Computed values

crystal  case  theory  remark  result
gas-phase reaction Ge(NH2)(NMe2)3 → Ge(NH2)(NMe2)2 + NMe2  -  a collision-limit estimate on ωB97M(2)//PBE0-D3(BJ)  not checked against measurements  log10 of an upper bound on the high-pressure rate constant in s⁻¹ (200 °C) -14.2; log10 of an upper bound on the high-pressure rate constant in s⁻¹ (300 °C) -8.1; log10 of an upper bound on the high-pressure rate constant in s⁻¹ (400 °C) -3.9
SiHCl3 adsorbed on bare W(110)  coverage 0.88 per nm², intact  r2SCAN+rVV10  at best metastable, as a reacted form is lower in r2SCAN+rVV10  shortest bond from adsorbate Cl to surface W 2.80 Å; largest change in Si-Cl bond length on adsorption 0.017 Å; largest change in Si-H bond length on adsorption 0.002 Å